Within PBEsol, Ba₂CaPbTi₄O₁₂ in Fmm2 (remark: doubtful: the cell and its end members may not have kept one structure) is found to have a formation energy referenced to the Pmm2 phases of BaPbTi₂O₆ and BaCaTi₂O₆ of 0.814 meV per atom.